Computed values

| Compound | Space group | Theory | Remark | Result |
|---|---|---|---|---|
| NaYOsH6 | F-43m | DFT-PBEsol | doubtful | reciprocal of the direction-averaged inverse hole effective mass 6.690 m_0 |
| Ca2GeSe3 | P-3m1 | DFT-PBEsol | - | reciprocal of the direction-averaged inverse hole effective mass 0.630 m_0; Hill shear modulus 35.75 GPa; Young's modulus (Voigt–Reuss–Hill average) 88.37 GPa; c11 99.17 GPa; c12 26.65 GPa |
| ordered AgInZrTe0.5Se2.5 | Pm | DFT-r2SCAN | - | reciprocal of the direction-averaged inverse hole effective mass 0.451 m_0; highest Gamma-point phonon wavenumber of the calculated cell 221.9 cm-1; mixing enthalpy with respect to P21/m AgInZrTe3 and P21/m AgInZrSe3 21.67 meV atom⁻¹ |
| ordered Mg0.5Zn0.5SiP2 | Cm | DFT-r2SCAN | doubtful | reciprocal of the direction-averaged inverse hole effective mass 0.557 m_0 |
| In4Al3P6Bi | Cm | r2SCAN+D3(BJ)-ATM | doubtful | reciprocal of the direction-averaged inverse hole effective mass 0.230 m_0 |
| Cs2Rb2I3Br | Cm | DFT-PBEsol | - | reciprocal of the direction-averaged inverse hole effective mass 1.097 m_0; Hill shear modulus 4.82 GPa; Young's modulus (Voigt–Reuss–Hill average) 12.57 GPa; highest Gamma-point phonon wavenumber of the calculated cell 82.33 cm-1; mixing enthalpy with respect to P-6m2 CsRbBr2 and P-6m2 CsRbI2 5.095 meV atom⁻¹; Poisson's ratio (Hill) 0.304 |
| AsVO4 | I4_1/amd | DFT-PBEsol | - | reciprocal of the direction-averaged inverse hole effective mass 0.535 m_0 |
| Mg2Cd4SeS3Te2 | P1 | DFT-r2SCAN | doubtful | reciprocal of the direction-averaged inverse hole effective mass 0.402 m_0 |
| MgAl2TiO6 | R3 | DFT-PBEsol | - | reciprocal of the direction-averaged inverse hole effective mass 1.844 m_0; Hill shear modulus 109.3 GPa; Young's modulus (Voigt–Reuss–Hill average) 278.9 GPa; c11 384.8 GPa; c12 164.3 GPa |
| Cd2PbS2Se | P1 | HLE16 | - | reciprocal of the direction-averaged inverse hole effective mass 0.778 m_0 |
| Pb6CdSe7 | I4/mmm | DFT-PBEsol | - | reciprocal of the direction-averaged inverse hole effective mass 0.153 m_0; Hill shear modulus 27.87 GPa; Young's modulus (Voigt–Reuss–Hill average) 71.13 GPa; c11 89.03 GPa; c12 53.96 GPa |
| InGaTeS2 | Cmc21 | BEEF-vdW | - | reciprocal of the direction-averaged inverse hole effective mass 0.755 m_0; mixing enthalpy with respect to Cmc21 InGaTe3 and Cmc21 InGaS3 4.063 meV atom⁻¹ |
| ordered K0.5Rb0.5BiS2 | C2 | TASK | - | reciprocal of the direction-averaged inverse hole effective mass 2.441 m_0 |
| Sc2O2S | P-3m1 | TASK | - | reciprocal of the direction-averaged inverse hole effective mass 0.759 m_0 |
| Sc2Se2Te | Immm | rSCAN | - | reciprocal of the direction-averaged inverse hole effective mass 0.253 m_0 |
| Fr2SbIBr4 | I4mm | r2SCAN+SOC | - | reciprocal of the direction-averaged inverse hole effective mass 2.002 m_0 |
| AlNbO4 | I-4m2 | SCAN+rVV10 | - | reciprocal of the direction-averaged inverse hole effective mass 2.789 m_0 |
| Mg3TeS2 | Cmc2_1 | DFT-PBEsol | doubtful | reciprocal of the direction-averaged inverse hole effective mass 0.744 m_0 |
| BeZnBr4 | I222 | r2SCAN+D3(BJ) | doubtful | reciprocal of the direction-averaged inverse hole effective mass 0.999 m_0 |
| PbSn2ZnSe4 | Cm | DFT-HSE06 | - | reciprocal of the direction-averaged inverse hole effective mass 0.405 m_0; highest Gamma-point phonon wavenumber of the calculated cell 216.8 cm-1 |
| KLiCdO2 | P3m1 | DFT-PBEsol | - | reciprocal of the direction-averaged inverse hole effective mass 0.928 m_0; Hill shear modulus 32.91 GPa; Young's modulus (Voigt–Reuss–Hill average) 84.23 GPa; c11 100.6 GPa; c12 39.38 GPa |
| LaHCl2 | R3m | PBEsol+D3 | doubtful | reciprocal of the direction-averaged inverse hole effective mass 1.629 m_0 |
| Y4Se3O4 | Amm2 | r2SCAN+D3(BJ)-ATM | - | reciprocal of the direction-averaged inverse hole effective mass 0.214 m_0 |
| ordered In0.2Al0.8P0.2As0.8 | R3m | DFT-r2SCAN | - | reciprocal of the direction-averaged inverse hole effective mass 0.292 m_0 |
| Mg2Cd2Zn2SO5 | C2 | DFT-r2SCAN | - | reciprocal of the direction-averaged inverse hole effective mass 0.665 m_0 |
| Be2Ge2P3Sb | C2 | PBEsol+D3(BJ) | - | reciprocal of the direction-averaged inverse hole effective mass 0.193 m_0 |
| CaPtH4 | Immm | OFR2 | - | reciprocal of the direction-averaged inverse hole effective mass 0.508 m_0 |
| Li2RaSiS4 | I-42m | TASK | - | reciprocal of the direction-averaged inverse hole effective mass 1.140 m_0 |
| Sr6SSe3Te2 | C2/m | DFT-r2SCAN | - | reciprocal of the direction-averaged inverse hole effective mass 0.469 m_0; highest Gamma-point phonon wavenumber of the calculated cell 185.7 cm-1 |
| Al5N2P2As | Imm2 | DFT (LDA) | doubtful | reciprocal of the direction-averaged inverse hole effective mass 0.502 m_0 |
| TiSn2S6 | C2/m | r2SCAN+D3(BJ) | - | reciprocal of the direction-averaged inverse hole effective mass 0.707 m_0 |
| AgGa4AlS8 | P-42m | r2SCAN+SOC | - | reciprocal of the direction-averaged inverse hole effective mass 1.301 m_0 |